With r2SCAN, we obtain for Al at the symmetric Σ9 (221)[11̄0] tilt GB in Rh (fcc) (substitutional at Rh site, 4.62 solute atoms/nm²) a shortest Al-Rh distance of 2.64 Å, a shortest Al-Al distance of 2.69 Å, a Bader charge of the Al solute of 2.09 e and an expansion normal to the boundary, relative to the clean one of -0.01 Å.